Formula; Space group; System; Theory; Remark; Principal ¹⁷O hyperfine value (smallest in size) [MHz]; Principal ¹⁷O hyperfine value (middle in size) [MHz]; Principal ¹⁷O hyperfine value (largest in size) [MHz]; Core-polarization part of the isotropic ¹⁷O hyperfine coupling [MHz]
monoclinic HfO2; P21/c; W on Hf's site, charge +1, spin 1/2, about C1 symmetry, nucleus: O with 1 W at 2.08 Å and 3 Hf at 2.19 to 2.31 Å, 2.08 Å from the atom with the most spin, mean of 2 alike; HSE06; -; 5.23; 6.80; -11.3; 2.57
alpha-quartz SiO2; P3221; C-for-O substitution paired with a P-for-Si substitution, charge 0, spin 1/2, about C1 symmetry, nucleus: O with 2 Si at 1.61 to 1.63 Å, 2.81 Å from the atom with the most spin; HSE06; -; -0.25; -0.34; -13.1; 3.27
monoclinic ZrO2; P21/c; O vacancy defect, charge -1, spin 1/2, on the O site with 4 Zr at a mean 2.21 Å, about C1 symmetry, nucleus: O with 3 Zr at 2.02 to 2.11 Å, 2.1 Å from the atom with the most spin; HSE06; -; 1.22; 1.51; -5.79; 1.31
α-Al2O3; -; Zr-for-Al substitution, charge -1, spin 1, about C3 symmetry, nucleus: O with 3 Al at 1.81 to 1.97 Å and 1 Zr at 2.23 Å, 2.23 Å from the atom with the most spin, mean of 3 alike; HSE06; -; 0.11; -1.54; -3.85; 0.49
bixbyite In2O3; Ia-3; Cr-for-In substitution, charge 0, spin 3/2, on the In site with 6 O at a mean 2.18 Å, about S6 symmetry, nucleus: O with 4 In at 2.13 to 2.22 Å, 4.02 Å from the atom with the most spin, mean of 6 alike; HSE06; -; -0.04; -0.09; -0.58; -0.01
monoclinic ZnGaInO4; P2/m; Al-for-Zn substitution paired with interstitial O, Ga and Zn ordered in rows, charge 0, spin 1/2, about C1 symmetry, nucleus: O with 1 Al at 1.82 Å, 1 Ga at 1.82 Å, 1 O at 2.05 Å and 1 Zn at 2.24 Å, part of the defect, 2.05 Å from the atom with the most spin; HSE06; this charge is never the stable one; -11.9; -12.5; -225; 60.7
beta-Ga2O3; -; Ga vacancy defect paired with an O vacancy defect, charge 0, spin 1/2, on the Ga site with 4 O at a mean 1.84 Å and the O site with 3 Ga at a mean 1.91 Å, about Cs symmetry, nucleus: O with 4 Ga at 1.89 to 2.14 Å, 2.71 Å from the atom with the most spin, mean of 2 alike; HSE06; -; -1.02; -1.12; -13.7; 3.17
zircon-type HfSiO4; -; F-for-O substitution, charge 0, spin 1/2, about Cs symmetry, nucleus: O with 1 Si at 1.65 Å and 2 Hf at 2.15 to 2.18 Å, 2.65 Å from the atom with the most spin; HSE06; this charge is never the stable one; -57.6; -57.6; -89.5; 7.44
wurtzite ZnO; P63mc; vacancy of O next to a vacancy of Zn, charge +1, spin 1/2, about C1 symmetry, nucleus: O with 3 Zn at 1.99 to 2.00 Å, with the most spin; HSE06; -; 69.5; 69.7; -303; 107